| Formula | Space group | Method | Theoretical largest energy gap near the Fermi level [eV] | Theoretical gap between the highest occupied and lowest unoccupied levels [eV] | expt. |
|---|---|---|---|---|---|
| CuGe2P3 | Cc | MS1 | 0.320 | 0.320 | CuGe2P3 (phase not stated): band gap 0.9 eV (298 K) |
| Pb3Se2Te | P2/m | evGW@r²SCAN | 0.359 | 0.359 | - |